Task: estimate the DFT (r2SCAN) result for a 2D slab of MnP2SnSe4S2 (remark: doubtful: it includes the strain energy of another functional's geometry).
Answer: energy of mixing from MnP2SnS6 and MnP2SnSe6 as such sheets 1.058 meV/atom